DFT results

Task: estimate the harmonic transition-state theory on RPBE//rev-vdW-DF2 result for the H-transfer step from adsorbed CH3C(C)CHC to the Ru(0001) surface, CH3C(C)CHC* → CH2C(C)CHC* + H*.
Answer: log10(kf/s⁻¹) at 200 °C 3.5, log10(kf/s⁻¹) at 300 °C 5.1, log10(kf/s⁻¹) at 400 °C 6.2 and 300 °C reverse rate constant per site at unit coverages, log10(k/s⁻¹) 6.1